Simulation summary

Formula  Symmetry  Theory  Calculated bandgap [eV]
ZrTaRu  I4mm  OFR2  0.00